compound & symmetry & case & method & electron injection barrier E_CBM − EF at the junction with GaN(10−10) (r2SCAN, HSE06-corrected band edges) [eV] & ΦBp on GaN(10−10) (r2SCAN, HSE06 band edges) [eV] \\
\hline
tetragonal HfRu2PdIn2 & P4/mmm & partner: GaN(10-10) & r2SCAN with HSE06's edges & 1.42 & 1.78 \\
Sc6Ga2C & Fm-3m & partner: GaN(10-10) & r2SCAN with HSE06's edges & 1.30 & 1.90 \\